| compound | space group | functional | average distance between each Sn atom and its closest neighbour [Å] |
|---|---|---|---|
| SnK₂SeTe | P2₁/m | DFT (r2SCAN) | 2.582 |